Calculated properties

According to HSE06, CdZnTe<sub>2</sub> (P3m1, No. 156) has a calculated width of the largest electronic gap close to E<sub>F</sub> of 1.727 eV and a calculated E<sub>LUMO</sub> − E<sub>HOMO</sub> of 1.727 eV.